DFT results

## rhombohedral Fe2Zr2AsI [R3m], [1-100]–[0001] shear strain: +1.2%
DFT-PBE results
mean distance to the nearest neighbour: 2.528 Å
shortest distance from As to its first shell of neighbours: 2.571 Å
longest distance from As to its first shell of neighbours: 2.923 Å

## beta-Sn-type indium monoantimonide, +1% (001) biaxial strain
DFT-PBEsol results
density of states within about 0.2 eV of the Fermi level: 0.412 states/eV per atom
mean Fermi velocity: 12.12 10⁵ m/s
energy relative to the unstrained cell: 1.864 meV/atom
mean in-plane stress, positive in tension: 0.990 GPa

## Sn2FeNbO6 [Pmm2], +1.6% uniaxial strain along [010]
rev-vdW-DF2 results
volume: 14 Å³/atom

## tetragonal ordered Ba0.5Ca0.5TiO3 [I-42m], +3.6% (100) biaxial strain
DFT-PBEsol results
calculated smallest direct gap: 1.965 eV

## orthorhombic NbV3C3Si [Immm]
LAK results
remark: doubtful: it includes the strain energy of another functional's geometry
formation energy: 0.0 eV/atom

## orthorhombic Ti2CN [Cmmm], [100]–[010] shear strain: +1.5%
LAK results
calculated band gap: 0.0 eV

## tetragonal Ge3C [P-4m2], -2.4% (110) biaxial strain
GFN1-xTB (tight binding) results
density of states within about 0.2 eV of the Fermi level: 0.009 states/eV per atom
energy relative to the unstrained cell: 10.59 meV/atom
mean in-plane stress, positive in tension: -4.066 GPa

## trigonal Si2CGe [P3m1]
SCAN results
density of states within about 0.2 eV of the Fermi level: 0.209 states/eV per atom

## Ga2Al2AsSb3 [R3m], -0.75% uniaxial strain along [0001]
DFT-r2SCAN results
lattice constant a: 4.272 Å
lattice constant c: 41.55 Å
density: 4.806 g/cm³
mean distance to the nearest neighbour: 2.579 Å
shortest distance from Al to its first shell of neighbours: 2.563 Å
longest distance from Al to its first shell of neighbours: 2.663 Å

## orthorhombic ordered Sn0.5Ge0.25Si0.25O2 [Cmm2], +3% (010) biaxial strain, out-of-plane dimension fixed
rigid-ion Morse (force field) results
energy relative to the unstrained cell: 33.68 meV/atom
mean in-plane stress, positive in tension: 16.05 GPa

## Sn3TaSe8, nanosheet, +3% in-plane biaxial strain
DFT-r2SCAN results
mean distance to the nearest neighbour: 2.668 Å
height between the outermost atoms: 3.045 Å
shortest distance from Sn to its first shell of neighbours: 2.713 Å
longest distance from Sn to its first shell of neighbours: 2.789 Å

## tetragonal ordered CaZr0.5Ti0.5O3 [P4/mmm]
rigid-ion Morse (force field) results
shear modulus (Hill average): 98.00 GPa
Young's modulus (Hill average): 248.9 GPa
elastic constant C11: 311.7 GPa
elastic constant C12: 140.0 GPa
elastic constant C13: 87.24 GPa
elastic constant C33: 368.8 GPa